Computed values

| Compound | Symmetry | Case | Functional | Remark | Result | measured |
|---|---|---|---|---|---|---|
| In3GaO6 | R3, no. 146 | - | PBEsol | - | volume 11.9 Å³ per atom | - |
| YTaC2 | R-3m | - | r2SCAN | - | density of states within about 0.4 eV of the Fermi level 0.162 states/eV per atom | - |
| CoNiCu4 | R-3m, no. 166 | Ni-site Ga, 1 in 4 | PBEsol | - | substitution energy -0.92 eV | - |
| TiTa3C3 | R3m | (11-20) surface, 4.6 Å film | LDA | - | theoretical band gap 0.00 eV | - |
| Mg4AsBrCl4 | Amm2, no. 38 | - | PBEsol | doubtful | hole mass (harmonic mean over directions) 4.451 m_e | - |
| PdNiGe2(1 0 0) surface | Pmn2_1, no. 31 | 3.5 Å film | r2SCAN | - | work function 5.02 eV | - |
| AlTaCSi(11-20) surface | R3m, no. 160 | 9.1 Å film | AM05 | - | work function 3.83 eV | - |
| Pd2GeSi | Pmn2_1, no. 31 | - | SevenNet-l3i5 (machine-learned potential) | without LO-TO splitting | highest zone-center phonon 325 cm⁻¹ | - |
| Nb2SeS3Br4 | Cm, no. 8 | nanosheet, 2 layers | optB88-vdW | - | theoretical band gap 1.31 eV | - |
| Si5Ge3Sn2 | Cm, no. 8 | Si-site P (site 4 of 5), 1 in 15 | PBE | doubtful | net spin moment of the cell 0.343 μB; largest spin moment on one atom 0.020 μB | - |
| 6H-ZnS | - | - | r2SCAN+D3(BJ)-ATM | doubtful: it includes the strain energy of another functional's geometry | formation energy -1.02 eV per atom | ZnS (phase not stated): formation enthalpy -205 kJ/mol (298 K) |
| Ti2NbN3 | Immm, no. 71 | - | MACE-MPA-0 (machine-learned potential) | - | bulk modulus 268 GPa | - |
| InGaSSe | R3m | Zn substituting for In, 1 in 7 | PBE+D3(BJ) | - | theoretical widest gap near the Fermi level 0.492 eV; theoretical gap between filled and empty levels 0.000 eV | - |
| Mo2N | P6_3/mmc, no. 194 | - | PBE | - | lattice constant a 2.868 Å; lattice constant c 10.21 Å | - |
| ScTaO4(1 0 0) surface | Cmmm, no. 65 | 10.1 Å film | PBE | - | electron affinity 6.06 eV | - |
| L12 Fe3Pt(1 1 1) surface | Pm-3m, no. 221 | 6.5 Å film | EAM (force field) | - | surface energy 2.09 J/m² | - |
| CuPt-ordered In2PAs(11-20) surface | - | 8.4 Å film | LDA+SOC | - | ionization energy 5.24 eV | - |
| TiRuNiAl(1 1 0) surface | P4mm, no. 99 | 4.3 Å film | LDA | - | density of states within about 0.2 eV of the Fermi level 0.748 states/eV per atom | - |
| CrCS(1 0 0) surface | Pmn2_1, no. 31 | 4.3 Å film | PBE | doubtful: it includes the strain energy of another functional's geometry | surface energy 0.65 J/m² | - |
| TaMoSe4 | P-6m2, no. 187 | Mo-site W, under -0.75% of biaxial strain in the (0001) plane, 1 in 4 | PBE+D3(BJ) | - | lattice constant a 3.328 Å; lattice constant c 12.72 Å; mean distance from the doped site to its 6 nearest neighbours 2.539 Å; change in volume per atom 0.059 % | - |
| TiNbCN | I-4m2, no. 119 | N-site B (next to 4 Nb and 2 Ti), 25% B | PBEsol | - | lattice constant a 4.375 Å; lattice constant c 8.721 Å; mean distance from the doped site to its 6 nearest neighbours 2.195 Å; change in volume per atom 1.966 % | - |
| Si3C | P3m1, no. 156 | - | PBEsol | - | lattice constant a 3.360 Å; lattice constant c 5.915 Å | - |
| TiSi(1 1 0) surface | Fm-3m, no. 225 | 8.9 Å film | PBEsol | - | mean distance to the nearest neighbour 2.486 Å; distance between the film's outermost nuclei 7.558 Å; shortest distance between two atoms 2.429 Å | - |
| In2Ga3Sb5(1 0 0) surface | Imm2, no. 44 | 4.4 Å film | HSE06 | - | electron affinity 3.66 eV | - |